First-principles data

α-cristobalite SiO2(101) surface with 4.9 single silanol groups/nm², reaction O-SiI3* + NH3 → O-SiI2(NH2)* + HI (co-reactant's ligand exchange; following O-H* + SiI4 → O-SiI3* + HI; the grafted Si is bonded to one O of the surface), simulation box cross-sectional area: 1.63 nm2 by r2SCAN+rVV10 => length of the new Si-N bond in the product 1.71 Å, length of the new H-O bond in the product 0.98 Å